Relaxed structures from a DFT study of Cr on Si's site at the Si core of the basal 30° Shockley partial in SiC (P63mc)

They can include metastable forms and reference structures, such as a clean host or a free molecule. Learned potentials proposed many of the starting structures, and made any amorphous part.

The defect in the dipole's cell (C448CrSi447, charge -2, net moment 3.9 μB), relaxed in r2SCAN:
896
Lattice="19.1785 -20.1684 -0.681 18.2296 20.1684 0.7312 0 0 12.3107" pbc="T T T"
Si 11.868 0.265 0.044
Si 20.813 -2.201 0.127
Si 26.203 -2.14 0.138
C 15.394 -0.331 0.084
C 17.273 -17.957 0.199
Si 20.836 -17.334 0.198
C 20.893 -5.354 0.234
Si 19.104 -4.729 0.224
C 19.045 -2.834 0.154
C 24.406 -2.796 0.179
Si 15.49 -2.22 0.191
C 15.554 -15.433 0.294
C 20.889 -15.443 0.252
Si 19.115 -14.812 0.265
C 19.143 -12.914 0.295
C 24.504 -12.927 0.315
Si 15.587 -12.29 0.33
Si 20.927 -12.291 0.294
C 15.593 -10.404 0.327
C 20.932 -10.399 0.301
Si 17.37 -9.774 0.302
Si 22.715 -9.762 0.319
C 17.361 -7.88 0.282
C 22.704 -7.862 0.309
Si 15.582 -7.262 0.297
Si 20.918 -7.244 0.278
C 15.56 -5.376 0.269
C 26.273 -5.302 0.342
Si 13.781 -4.757 0.31
Si 24.472 -4.689 0.265
C 13.74 -2.864 0.274
Si 10.249 -2.318 0.336
C 13.808 -12.902 0.371
C 10.258 -10.392 0.43
C 26.288 -10.404 0.379
Si 12.038 -9.777 0.378
Si 28.071 -9.762 0.446
C 12.033 -7.893 0.357
Si 10.253 -7.287 0.418
Si 26.283 -7.205 0.381
C 10.249 -5.415 0.421
C 28.065 -7.854 0.472
Si 8.479 -4.786 0.495
Si 29.913 -4.658 0.546
C 8.487 -2.908 0.534
C 31.684 -5.355 0.597
Si 8.667 0.249 0.59
C 3.223 -2.846 0.667
C 30.06 -2.805 0.718
Si 4.999 -2.221 0.65
Si 31.782 -2.186 0.724
C 5.076 -0.329 0.748
Si 3.326 0.313 0.778
Si 35.424 0.32 0.846
C 31.903 -0.286 0.865
Si 30.161 0.371 0.937
C 3.427 2.202 0.874
Si 7.051 2.788 0.936
C 8.849 2.115 0.987
Si 33.74 2.843 0.971
C 7.091 4.685 0.996
Si 5.304 5.338 0.965
Si 7.113 7.862 1.039
C 30.219 2.272 1.057
Si 10.698 5.298 1.121
Si 32.019 5.374 1.079
C 10.691 7.211 1.123
Si 28.486 2.971 1.156
C 28.492 4.832 1.173
Si 26.712 5.418 1.244
C 26.709 7.298 1.235
Si 12.473 7.855 1.205
Si 28.489 7.901 1.177
C 12.466 9.753 1.214
Si 24.928 10.397 1.229
C 24.93 12.279 1.224
Si 12.474 12.93 1.245
C 24.997 2.253 1.32
C 12.498 4.683 1.257
C 23.182 4.752 1.323
Si 16.078 5.349 1.326
Si 21.406 5.37 1.342
C 16.053 7.244 1.283
C 21.384 7.263 1.31
Si 17.829 7.875 1.304
Si 23.155 7.894 1.285
C 17.82 9.763 1.292
C 23.15 9.775 1.267
Si 14.249 10.391 1.261
Si 19.598 10.398 1.293
C 14.256 12.288 1.282
C 19.606 12.29 1.3
Si 17.829 12.915 1.309
Si 23.159 12.907 1.27
C 17.858 14.803 1.341
C 23.176 14.79 1.301
Si 16.084 15.44 1.341
Si 21.411 15.43 1.338
Si 25.081 0.348 1.43
C 14.34 2.189 1.419
C 19.705 2.215 1.426
Si 12.524 2.786 1.351
Si 17.918 2.836 1.424
Si 23.226 2.861 1.372
C 17.865 4.725 1.357
C 16.143 17.334 1.407
Si 17.926 17.963 1.421
C 23.34 -0.295 1.521
Si 19.807 0.319 1.53
C 18.008 19.858 1.5
C 18.057 -0.322 1.571
Si 14.451 0.298 1.597
C 19.934 -17.96 1.724
Si 18.167 -17.331 1.746
C 16.39 -2.847 1.729
C 21.718 -2.822 1.69
Si 18.147 -2.211 1.682
Si 23.494 -2.181 1.679
C 12.662 -0.352 1.692
C 18.218 -15.44 1.8
Si 16.448 -14.808 1.832
Si 21.793 -14.818 1.8
C 21.821 -12.917 1.831
Si 18.254 -12.292 1.839
C 18.26 -10.403 1.84
Si 20.039 -9.769 1.836
C 14.694 -7.882 1.846
C 20.028 -7.873 1.819
Si 18.247 -7.254 1.813
C 18.222 -5.366 1.775
C 23.576 -5.335 1.807
Si 16.44 -4.74 1.789
Si 21.78 -4.717 1.767
C 27.221 -2.72 1.782
Si 12.827 -2.235 1.805
C 16.473 -12.913 1.861
Si 12.926 -12.277 1.92
Si 23.608 -12.294 1.851
C 12.928 -10.398 1.91
C 23.61 -10.397 1.865
Si 14.703 -9.773 1.869
Si 25.394 -9.758 1.908
C 25.385 -7.849 1.91
Si 12.913 -7.268 1.883
Si 23.597 -7.229 1.851
C 12.893 -5.381 1.866
Si 11.113 -4.759 1.943
Si 27.197 -4.647 1.879
C 11.066 -2.833 1.949
Si 9.365 -9.777 1.977
C 9.363 -7.9 1.963
Si 7.59 -7.278 2.023
Si 28.966 -7.213 2.026
C 7.599 -5.402 2.045
C 28.979 -5.314 2.042
Si 5.839 -4.751 2.105
Si 7.665 -2.259 2.116
Si 29.09 -2.144 2.139
Si 32.588 -4.711 2.161
C 5.878 -2.858 2.163
Si 2.35 -2.209 2.218
C 7.827 -0.368 2.194
C 32.679 -2.82 2.257
Si 34.451 -2.2 2.284
C 2.423 -0.315 2.295
Si 0.669 0.318 2.321
Si 6.025 0.288 2.276
C 34.536 -0.303 2.38
Si 32.773 0.332 2.418
Si 27.639 0.549 2.358
C 6.127 2.174 2.443
Si 4.343 2.819 2.43
C 29.283 -0.276 2.479
C 32.854 2.225 2.513
C 4.396 4.712 2.489
Si 9.78 2.728 2.616
Si 31.101 2.872 2.586
C 9.792 4.645 2.624
C 31.131 4.762 2.63
Si 8 5.31 2.558
C 8.01 7.221 2.584
C 27.62 2.372 2.719
Si 29.373 5.417 2.703
C 29.378 7.298 2.71
Si 9.793 7.852 2.651
C 9.788 9.756 2.675
Si 11.569 10.398 2.743
Si 25.854 2.914 2.828
C 25.828 4.791 2.802
Si 13.395 5.33 2.798
Si 24.056 5.394 2.846
C 13.376 7.23 2.759
C 18.722 7.254 2.85
C 24.044 7.281 2.822
Si 15.155 7.866 2.81
Si 20.495 7.882 2.846
Si 25.819 7.9 2.78
C 15.145 9.757 2.806
C 20.487 9.768 2.83
C 25.816 9.776 2.761
Si 16.926 10.394 2.829
Si 22.263 10.401 2.81
C 11.57 12.301 2.769
C 16.935 12.289 2.843
C 22.27 12.289 2.812
Si 15.154 12.918 2.83
Si 20.496 12.914 2.84
C 11.607 2.135 2.893
C 22.354 2.23 2.93
Si 15.239 2.824 2.947
C 15.191 4.713 2.866
C 20.527 4.735 2.893
Si 18.746 5.359 2.889
C 15.186 14.806 2.865
C 20.52 14.799 2.871
Si 18.751 15.435 2.89
C 18.802 17.328 2.95
C 26.051 -0.249 2.987
Si 22.447 0.333 3.041
C 17.036 2.205 2.972
Si 20.577 2.845 2.951
C 15.402 -0.335 3.128
C 20.696 -0.311 3.088
Si 17.148 0.31 3.085
C 19.043 -2.835 3.235
C 24.446 -2.788 3.245
Si 20.81 -2.2 3.206
C 17.275 -17.956 3.279
Si 20.838 -17.334 3.274
C 20.89 -15.443 3.33
Si 19.115 -14.812 3.343
C 15.561 -5.377 3.343
C 20.891 -5.355 3.313
Si 19.102 -4.73 3.303
Si 24.48 -4.689 3.34
C 13.74 -2.868 3.33
Si 15.489 -2.223 3.255
Si 26.246 -2.121 3.251
Si 11.791 0.255 3.293
C 15.556 -15.432 3.373
C 19.143 -12.914 3.373
C 24.502 -12.925 3.392
Si 15.588 -12.29 3.407
Si 20.927 -12.292 3.371
C 15.593 -10.404 3.402
C 20.932 -10.4 3.378
Si 17.37 -9.774 3.379
Si 22.714 -9.764 3.397
C 12.033 -7.893 3.434
C 17.361 -7.88 3.357
C 22.702 -7.864 3.386
Si 15.582 -7.263 3.374
Si 20.917 -7.245 3.355
C 26.282 -5.299 3.416
Si 13.782 -4.759 3.382
C 13.809 -12.9 3.45
C 10.257 -10.39 3.508
C 26.289 -10.405 3.456
Si 12.037 -9.776 3.454
Si 28.071 -9.764 3.523
C 28.067 -7.855 3.546
Si 10.253 -7.289 3.486
Si 26.285 -7.207 3.456
C 10.248 -5.417 3.491
Si 8.476 -4.792 3.584
Si 29.893 -4.687 3.62
C 8.475 -2.918 3.645
Si 10.228 -2.317 3.596
C 31.675 -5.346 3.674
C 3.225 -2.846 3.739
C 29.943 -2.795 3.714
Si 5.001 -2.221 3.72
Si 31.758 -2.187 3.785
C 5.085 -0.328 3.791
Si 3.33 0.312 3.835
Si 8.593 0.263 3.839
C 31.868 -0.29 3.949
Si 35.429 0.321 3.927
C 3.43 2.201 3.949
Si 30.107 0.355 4.024
Si 7.036 2.803 4.021
Si 5.301 5.342 4.043
C 8.813 2.138 4.083
C 30.21 2.247 4.127
Si 33.744 2.845 4.052
C 7.084 4.695 4.074
Si 7.113 7.861 4.117
C 10.218 -0.507 4.158
Si 28.477 2.924 4.241
Si 10.7 5.298 4.195
Si 32.022 5.376 4.159
C 10.692 7.211 4.199
C 12.504 4.688 4.328
C 28.488 4.804 4.254
Si 26.714 5.411 4.323
C 26.71 7.294 4.313
Si 12.473 7.855 4.282
Si 28.489 7.903 4.256
C 12.466 9.753 4.291
C 23.151 9.775 4.344
Si 14.248 10.392 4.338
Si 24.928 10.398 4.306
C 24.931 12.28 4.3
Si 12.471 12.93 4.323
Si 23.16 12.908 4.346
C 24.997 2.259 4.392
Si 12.537 2.796 4.422
Si 23.226 2.862 4.446
C 17.864 4.724 4.435
C 23.182 4.752 4.4
Si 16.076 5.348 4.404
Si 21.406 5.371 4.419
C 16.053 7.244 4.361
C 21.385 7.263 4.387
Si 17.828 7.875 4.382
Si 23.155 7.894 4.363
C 17.819 9.763 4.37
Si 19.597 10.398 4.37
C 14.254 12.291 4.359
C 19.606 12.29 4.378
Si 17.829 12.915 4.387
C 17.858 14.802 4.42
C 23.177 14.79 4.374
Si 16.085 15.44 4.42
Si 21.412 15.431 4.413
Si 25.115 0.363 4.495
C 14.357 2.19 4.491
C 19.701 2.215 4.504
Si 17.915 2.834 4.503
C 16.153 17.332 4.493
Si 17.932 17.963 4.504
C 23.359 -0.29 4.58
Si 19.795 0.318 4.609
C 18.011 19.858 4.582
Si 23.506 -2.177 4.747
C 12.847 -0.368 4.748
C 18.037 -0.321 4.651
Si 14.536 0.297 4.66
C 19.937 -17.961 4.802
Si 18.17 -17.332 4.825
Si 21.782 -4.718 4.841
C 16.377 -2.844 4.807
C 21.728 -2.821 4.759
Si 18.137 -2.21 4.758
C 18.219 -15.44 4.878
Si 16.449 -14.809 4.911
Si 21.79 -14.814 4.879
C 16.473 -12.912 4.939
C 21.819 -12.915 4.909
Si 18.254 -12.292 4.917
Si 23.608 -12.295 4.929
C 18.259 -10.403 4.918
C 23.61 -10.399 4.943
Si 14.708 -9.779 4.946
Si 20.039 -9.77 4.914
C 14.705 -7.894 4.923
C 20.026 -7.874 4.896
Si 18.245 -7.254 4.89
Si 23.597 -7.231 4.926
C 12.927 -5.42 4.943
C 18.218 -5.366 4.853
C 23.578 -5.337 4.878
Si 16.434 -4.739 4.867
C 27.195 -2.731 4.877
Si 12.872 -2.261 4.879
Si 12.926 -12.276 4.998
C 12.929 -10.396 4.987
Si 25.394 -9.76 4.984
C 9.366 -7.892 5.041
C 25.385 -7.851 4.984
Si 12.93 -7.288 4.961
Si 11.154 -4.839 5.017
Si 27.188 -4.656 4.965
C 11.167 -3.01 5.019
Si 9.367 -9.773 5.056
Si 7.589 -7.279 5.102
Si 28.963 -7.221 5.105
C 7.591 -5.407 5.125
C 28.972 -5.322 5.121
Si 5.83 -4.757 5.184
Si 32.582 -4.72 5.24
C 5.846 -2.871 5.243
Si 7.602 -2.251 5.198
Si 29.027 -2.147 5.227
C 32.644 -2.827 5.317
Si 2.359 -2.209 5.296
C 7.616 -0.358 5.294
Si 34.438 -2.202 5.353
C 2.443 -0.314 5.372
Si 0.678 0.318 5.399
Si 5.929 0.304 5.367
C 29.165 -0.261 5.533
C 34.532 -0.306 5.451
Si 32.774 0.327 5.487
C 6.103 2.188 5.524
Si 4.333 2.83 5.51
C 32.852 2.22 5.587
C 4.39 4.72 5.567
Si 8.002 5.31 5.635
Si 9.798 2.741 5.684
Si 31.098 2.859 5.657
C 9.798 4.652 5.701
C 31.129 4.752 5.703
C 8.01 7.22 5.661
Si 9.794 7.85 5.728
C 27.591 2.37 5.79
Si 29.374 5.416 5.773
C 13.375 7.228 5.838
C 29.379 7.296 5.784
C 9.788 9.753 5.752
C 25.817 9.777 5.838
Si 11.569 10.396 5.82
C 11.569 12.301 5.847
C 10.245 -0.516 5.897
Si 25.838 2.922 5.904
C 15.189 4.712 5.946
C 25.822 4.796 5.881
Si 13.393 5.326 5.879
Si 24.053 5.396 5.924
C 18.722 7.253 5.927
C 24.043 7.283 5.9
Si 15.154 7.866 5.888
Si 20.495 7.882 5.924
Si 25.82 7.901 5.857
C 15.144 9.758 5.883
C 20.488 9.769 5.908
Si 16.925 10.394 5.906
Si 22.264 10.401 5.888
C 16.933 12.289 5.92
C 22.271 12.29 5.889
Si 15.152 12.917 5.909
Si 20.497 12.914 5.917
C 15.182 14.807 5.942
C 20.522 14.8 5.949
C 25.945 -0.287 6.043
C 11.638 2.154 5.952
C 22.357 2.229 6.005
Si 15.235 2.822 6.028
Si 20.579 2.845 6.027
C 20.528 4.734 5.97
Si 18.747 5.359 5.966
Si 18.753 15.436 5.968
C 18.809 17.329 6.029
Si 22.455 0.332 6.107
C 17.034 2.205 6.055
C 15.393 -0.331 6.239
C 20.701 -0.312 6.158
Si 11.868 0.265 6.199
Si 17.144 0.31 6.183
Si 27.591 0.547 6.153
C 19.042 -2.835 6.305
C 24.421 -2.803 6.323
Si 15.489 -2.22 6.346
Si 20.808 -2.202 6.276
Si 26.207 -2.146 6.338
C 17.273 -17.958 6.355
Si 20.837 -17.334 6.355
C 20.89 -15.443 6.408
Si 19.115 -14.812 6.421
Si 20.927 -12.292 6.449
C 17.36 -7.88 6.437
Si 20.917 -7.246 6.431
C 15.56 -5.377 6.424
C 20.89 -5.356 6.386
Si 19.102 -4.73 6.377
Si 24.469 -4.699 6.418
C 13.74 -2.864 6.429
C 15.555 -15.435 6.45
C 13.808 -12.903 6.526
C 19.143 -12.914 6.451
C 24.503 -12.928 6.47
Si 15.587 -12.291 6.486
C 15.593 -10.404 6.483
C 20.931 -10.4 6.456
C 26.287 -10.408 6.533
Si 12.037 -9.777 6.534
Si 17.37 -9.774 6.458
Si 22.714 -9.765 6.474
C 12.033 -7.893 6.512
C 22.702 -7.865 6.462
Si 15.582 -7.262 6.453
Si 26.282 -7.214 6.535
C 26.273 -5.306 6.493
Si 13.781 -4.757 6.465
Si 10.249 -2.318 6.491
C 10.258 -10.392 6.585
Si 28.07 -9.768 6.6
C 28.063 -7.863 6.622
Si 10.253 -7.287 6.573
C 10.25 -5.415 6.576
Si 8.479 -4.786 6.651
Si 29.889 -4.695 6.697
C 8.487 -2.907 6.69
Si 8.667 0.249 6.746
C 31.673 -5.351 6.754
C 3.225 -2.847 6.823
C 29.931 -2.801 6.752
Si 5 -2.221 6.806
Si 31.749 -2.198 6.862
C 5.077 -0.329 6.903
Si 3.327 0.313 6.934
C 31.88 -0.3 7.008
Si 35.422 0.319 7.003
C 3.428 2.202 7.03
Si 30.138 0.333 7.093
C 8.849 2.114 7.142
Si 7.051 2.788 7.091
Si 33.74 2.841 7.13
Si 5.304 5.337 7.121
C 30.203 2.239 7.196
C 7.091 4.685 7.151
Si 32.019 5.371 7.235
Si 7.112 7.859 7.194
Si 28.48 2.961 7.312
C 28.491 4.823 7.327
Si 10.698 5.298 7.276
C 10.691 7.211 7.278
Si 28.49 7.9 7.333
C 12.498 4.683 7.412
Si 26.712 5.414 7.401
C 16.053 7.244 7.438
C 26.71 7.295 7.39
Si 12.472 7.854 7.36
Si 23.155 7.893 7.441
C 12.465 9.752 7.369
C 17.819 9.763 7.447
C 23.151 9.774 7.422
Si 14.248 10.391 7.416
Si 19.597 10.398 7.448
Si 24.928 10.397 7.385
C 14.254 12.29 7.437
C 24.93 12.278 7.379
Si 12.47 12.927 7.404
Si 23.16 12.907 7.426
C 24.995 2.25 7.472
Si 12.524 2.786 7.506
Si 23.224 2.861 7.526
C 17.865 4.725 7.512
C 23.182 4.751 7.478
Si 16.078 5.349 7.481
Si 21.406 5.37 7.498
C 21.385 7.263 7.465
Si 17.828 7.875 7.459
C 19.606 12.29 7.455
Si 17.828 12.915 7.464
C 17.857 14.803 7.496
C 23.177 14.789 7.456
Si 16.082 15.439 7.498
Si 21.412 15.43 7.493
Si 25.07 0.345 7.589
C 14.34 2.189 7.575
C 19.705 2.215 7.581
Si 17.918 2.836 7.58
C 16.143 17.332 7.562
Si 17.927 17.963 7.577
C 18.056 -0.323 7.726
C 23.331 -0.299 7.67
Si 19.806 0.318 7.685
C 18.007 19.858 7.656
C 21.706 -2.826 7.832
Si 18.147 -2.212 7.835
Si 23.477 -2.188 7.822
C 12.662 -0.352 7.847
Si 14.451 0.298 7.753
C 19.934 -17.96 7.88
Si 18.167 -17.332 7.902
C 18.222 -5.366 7.93
Si 16.44 -4.74 7.945
Si 21.776 -4.72 7.918
C 16.389 -2.847 7.884
C 27.185 -2.733 7.945
C 18.218 -15.44 7.955
Si 16.448 -14.809 7.988
Si 21.793 -14.818 7.956
C 16.473 -12.914 8.016
C 21.82 -12.918 7.987
Si 18.254 -12.292 7.994
Si 23.607 -12.296 8.006
C 18.26 -10.403 7.995
C 23.608 -10.4 8.02
Si 14.703 -9.774 8.024
Si 20.039 -9.77 7.992
C 14.694 -7.882 8.001
C 20.029 -7.873 7.974
Si 12.913 -7.268 8.039
Si 18.247 -7.254 7.968
Si 23.595 -7.234 8.004
C 12.893 -5.381 8.021
C 23.57 -5.342 7.956
Si 27.183 -4.662 8.042
Si 12.827 -2.235 7.961
Si 12.926 -12.279 8.075
C 12.928 -10.398 8.065
Si 9.365 -9.777 8.133
Si 25.392 -9.763 8.061
C 9.363 -7.9 8.118
C 25.381 -7.859 8.06
Si 11.113 -4.759 8.098
C 11.067 -2.833 8.105
Si 7.59 -7.278 8.178
Si 28.96 -7.226 8.181
C 7.599 -5.402 8.2
C 28.965 -5.337 8.19
Si 5.839 -4.751 8.261
Si 32.58 -4.719 8.322
C 5.879 -2.858 8.319
Si 7.665 -2.259 8.272
Si 29.048 -2.182 8.319
C 7.828 -0.368 8.349
C 32.648 -2.827 8.392
Si 2.35 -2.209 8.373
Si 34.433 -2.203 8.429
C 2.423 -0.315 8.45
Si 6.025 0.288 8.431
C 34.525 -0.307 8.53
Si 0.668 0.318 8.476
Si 27.632 0.531 8.517
C 29.268 -0.304 8.638
Si 32.758 0.319 8.577
C 6.127 2.174 8.599
Si 4.344 2.819 8.586
C 4.396 4.712 8.644
C 32.847 2.216 8.663
Si 31.091 2.854 8.739
Si 8 5.309 8.714
C 8.009 7.221 8.739
Si 9.78 2.727 8.772
C 9.792 4.645 8.78
C 31.128 4.75 8.779
Si 9.793 7.851 8.807
C 9.787 9.754 8.831
C 27.617 2.358 8.873
Si 29.372 5.412 8.858
C 13.376 7.23 8.915
C 29.378 7.294 8.864
Si 25.819 7.899 8.935
C 25.816 9.775 8.916
Si 11.569 10.395 8.898
C 11.569 12.297 8.925
C 11.607 2.135 9.048
Si 25.853 2.91 8.985
C 15.191 4.712 9.021
C 20.527 4.734 9.048
C 25.828 4.788 8.957
Si 13.395 5.329 8.953
Si 18.746 5.359 9.044
Si 24.056 5.392 9.002
C 18.722 7.253 9.005
C 24.044 7.28 8.977
Si 15.155 7.866 8.965
Si 20.494 7.882 9.001
C 15.145 9.756 8.961
C 20.487 9.768 8.985
Si 16.926 10.394 8.984
Si 22.263 10.401 8.965
C 16.934 12.289 8.998
C 22.269 12.289 8.967
Si 15.152 12.916 8.987
Si 20.496 12.914 8.995
C 15.182 14.805 9.019
C 20.52 14.799 9.026
Si 18.751 15.435 9.045
C 26.033 -0.258 9.133
C 17.037 2.205 9.128
C 22.355 2.228 9.084
Si 15.239 2.823 9.103
Si 20.578 2.845 9.106
C 18.801 17.328 9.105
C 20.695 -0.313 9.242
Si 17.149 0.309 9.24
Si 22.446 0.331 9.196
C 15.402 -0.335 9.284
C 17.272 -17.957 9.432
Si 20.837 -17.334 9.43
C 19.042 -2.835 9.389
C 24.39 -2.794 9.373
Si 15.49 -2.223 9.411
Si 20.808 -2.202 9.359
Si 26.184 -2.149 9.405
Si 11.791 0.255 9.448
C 15.555 -15.434 9.526
C 20.89 -15.443 9.485
Si 19.115 -14.812 9.498
C 19.143 -12.915 9.528
C 24.501 -12.925 9.548
Si 20.927 -12.292 9.526
C 20.932 -10.4 9.534
Si 17.37 -9.774 9.535
C 17.361 -7.88 9.513
C 22.703 -7.865 9.542
Si 15.583 -7.263 9.53
Si 20.918 -7.245 9.511
C 15.561 -5.377 9.499
C 20.891 -5.355 9.468
Si 13.782 -4.759 9.538
Si 19.103 -4.73 9.458
Si 24.469 -4.692 9.489
C 13.741 -2.868 9.486
C 13.809 -12.903 9.603
Si 15.587 -12.291 9.562
C 15.593 -10.404 9.557
C 26.288 -10.405 9.612
Si 12.037 -9.777 9.61
Si 22.714 -9.765 9.552
C 12.033 -7.894 9.589
Si 10.253 -7.289 9.641
Si 26.28 -7.217 9.607
C 10.248 -5.418 9.647
C 26.265 -5.326 9.557
C 10.257 -10.391 9.663
Si 28.071 -9.764 9.68
C 28.064 -7.857 9.704
Si 8.476 -4.792 9.74
C 31.682 -5.367 9.833
Si 29.897 -4.702 9.76
C 8.475 -2.918 9.801
C 29.976 -2.871 9.76
Si 10.229 -2.317 9.752
C 3.224 -2.846 9.894
Si 5.001 -2.221 9.875
Si 31.722 -2.205 9.946
C 5.085 -0.328 9.947
Si 3.33 0.312 9.991
Si 8.594 0.263 9.994
C 31.862 -0.303 10.104
Si 35.423 0.319 10.079
C 3.43 2.201 10.104
Si 30.096 0.327 10.211
C 8.813 2.138 10.238
Si 7.036 2.804 10.177
Si 33.739 2.842 10.204
C 7.084 4.695 10.23
Si 5.301 5.342 10.199
C 10.218 -0.507 10.313
C 30.209 2.24 10.276
Si 32.02 5.372 10.31
Si 7.112 7.861 10.272
Si 28.477 2.915 10.399
C 28.486 4.8 10.407
Si 10.699 5.298 10.351
C 10.692 7.211 10.355
Si 12.473 7.854 10.438
Si 28.489 7.903 10.41
C 12.466 9.752 10.448
C 24.997 2.261 10.548
C 12.504 4.688 10.483
Si 26.714 5.409 10.479
C 16.053 7.243 10.516
C 21.384 7.263 10.542
C 26.71 7.293 10.468
Si 17.828 7.875 10.537
Si 23.155 7.894 10.518
C 17.819 9.763 10.525
C 23.151 9.775 10.499
Si 14.25 10.389 10.494
Si 19.597 10.398 10.526
Si 24.928 10.398 10.461
C 14.258 12.284 10.515
C 19.606 12.29 10.533
C 24.93 12.28 10.456
Si 12.475 12.923 10.482
Si 17.828 12.915 10.542
Si 23.16 12.908 10.501
C 23.176 14.79 10.529
Si 25.116 0.363 10.649
C 14.357 2.19 10.647
Si 12.537 2.796 10.578
Si 23.227 2.862 10.602
C 17.864 4.723 10.591
C 23.181 4.752 10.555
Si 16.076 5.347 10.56
Si 21.406 5.37 10.575
C 17.857 14.802 10.574
Si 16.083 15.438 10.575
Si 21.411 15.43 10.568
C 16.142 17.331 10.638
C 23.358 -0.291 10.735
C 19.703 2.214 10.66
Si 17.916 2.834 10.658
Si 17.925 17.963 10.654
C 18.007 19.858 10.734
C 18.039 -0.321 10.807
Si 14.536 0.297 10.815
Si 19.797 0.317 10.765
C 21.72 -2.821 10.916
C 27.008 -2.787 10.946
Si 18.14 -2.21 10.915
Si 23.497 -2.18 10.9
C 12.847 -0.368 10.904
C 19.936 -17.961 10.957
Si 18.168 -17.332 10.978
C 18.218 -15.44 11.032
Si 21.79 -14.814 11.034
Si 18.246 -7.254 11.046
C 18.219 -5.365 11.009
C 23.577 -5.335 11.036
Si 16.435 -4.739 11.023
Si 21.782 -4.716 10.998
C 16.379 -2.844 10.963
Si 12.873 -2.261 11.035
Si 16.447 -14.809 11.065
C 16.473 -12.912 11.094
C 21.819 -12.915 11.065
Si 18.253 -12.292 11.072
Si 23.607 -12.294 11.085
C 12.929 -10.397 11.142
C 18.259 -10.402 11.073
C 23.609 -10.398 11.099
Si 14.708 -9.779 11.102
Si 20.039 -9.769 11.069
Si 25.394 -9.758 11.141
C 14.705 -7.895 11.079
C 20.028 -7.873 11.052
C 25.385 -7.851 11.142
Si 12.93 -7.288 11.116
Si 23.598 -7.229 11.083
C 12.927 -5.42 11.099
Si 27.155 -4.643 11.097
Si 12.926 -12.277 11.151
Si 9.367 -9.773 11.211
C 9.366 -7.892 11.196
Si 11.154 -4.839 11.172
C 11.167 -3.009 11.174
Si 7.589 -7.28 11.257
Si 28.961 -7.206 11.265
C 7.591 -5.407 11.281
C 28.965 -5.301 11.278
Si 5.829 -4.757 11.339
Si 32.584 -4.722 11.395
C 5.845 -2.871 11.398
Si 7.602 -2.251 11.353
Cr 28.957 -2.173 11.423
C 7.616 -0.358 11.449
C 32.65 -2.831 11.471
Si 2.356 -2.209 11.45
Si 34.434 -2.204 11.504
C 2.441 -0.315 11.526
Si 5.929 0.304 11.523
C 34.534 -0.307 11.605
Si 0.676 0.317 11.552
Si 32.773 0.324 11.641
C 6.103 2.188 11.679
C 32.852 2.221 11.739
Si 4.333 2.831 11.665
C 4.39 4.72 11.722
C 29.203 -0.168 11.756
Si 9.798 2.741 11.839
Si 31.097 2.862 11.809
Si 8.002 5.31 11.791
C 8.01 7.221 11.817
C 9.798 4.653 11.856
C 31.13 4.756 11.855
Si 29.373 5.417 11.926
C 29.379 7.297 11.938
Si 9.793 7.851 11.885
C 9.787 9.754 11.909
C 27.587 2.38 11.952
C 25.82 4.8 12.036
Si 13.393 5.326 12.034
C 13.375 7.228 11.994
Si 15.154 7.865 12.043
Si 25.819 7.901 12.012
C 15.145 9.755 12.039
C 25.817 9.778 11.993
Si 11.568 10.398 11.977
Si 22.264 10.401 12.043
C 11.567 12.301 12.004
C 22.271 12.29 12.044
C 10.245 -0.516 12.053
C 11.638 2.154 12.108
Si 25.84 2.926 12.061
C 15.19 4.712 12.102
C 20.528 4.734 12.125
Si 18.747 5.359 12.121
Si 24.052 5.398 12.079
C 18.722 7.253 12.082
C 24.042 7.284 12.055
Si 20.495 7.882 12.079
C 20.488 9.769 12.063
Si 16.926 10.393 12.062
C 16.935 12.288 12.076
Si 15.154 12.916 12.064
Si 20.497 12.914 12.072
C 15.186 14.804 12.097
C 20.522 14.8 12.104
Si 18.752 15.436 12.123
C 25.948 -0.276 12.195
C 17.034 2.205 12.21
C 22.359 2.229 12.162
Si 15.235 2.822 12.183
Si 20.58 2.844 12.183
C 18.804 17.329 12.182
C 20.704 -0.312 12.316
Si 17.145 0.31 12.338
Si 22.46 0.331 12.264
Si 27.607 0.549 12.318
